{"formula": "In6GaB3P4As6", "sg": "C2", "xc": "r²SCAN", "enthalpy of mixing ΔH_mix from the Imm2 end members In3Ga2P2As3 and In3B2P2As3 [meV atom⁻¹]": 11.46}
{"formula": "In3GaBP2As3", "sg": "C2", "xc": "HSE", "remark": "doubtful: it includes the strain energy of another functional's geometry", "enthalpy of mixing ΔH_mix from the Imm2 end members In3Ga2P2As3 and In3B2P2As3 [meV atom⁻¹]": -14.01}